Computed values

rev-vdW-DF2 gives gaseous ZrC20H40O5, the monomer of Zr2(thd)2(OiPr)6 (from the crystal with space group P-1, 1 formula unit per primitive cell, an ordered model of a disordered crystal) a lowest harmonic wavenumber of 6 cm-1.
rev-vdW-DF2 gives gaseous Ga(CH2SiMe3)3 (CH2SiMe3 has SMILES C[Si](C)(C)[CH2-]) (from the crystal with space group P-1, 2 formula units per primitive cell, hypothetical packing copied from the In analogue) a lowest harmonic wavenumber of 15 cm-1.
rev-vdW-DF2 gives gaseous In2(tmeda)(Me)6 (from the crystal with space group P21/c, 2 formula units per primitive cell, hypothetical packing copied from the Ga analogue) a lowest harmonic wavenumber of 8 cm-1.